Simulation summary

1. tetragonal Ti5ZnGe2 (I4/mmm, tetragonal): SevenNet-0 (machine-learned potential) volume 15.8 Å³ per atom
2. orthorhombic ordered Ba0.5Ca0.5Mg2Bi2 (Cmmm, orthorhombic): BEEF-vdW density of states within about 0.2 eV of the Fermi level 0.036 states/eV per atom
3. monoclinic yttrium oxide, at 5 GPa: LDA computed band gap 3.99 eV [lab value: Y2O3 (cubic, Ia-3) at ambient pressure: band gap 5.6 eV]
4. orthorhombic PtCo5Al6 (Cmmm, orthorhombic): r2SCAN density of states within about 0.4 eV of the Fermi level 0.378 states/eV per atom, spin polarisation near the Fermi level 39.81 %, largest spin moment on one atom 0.744 μB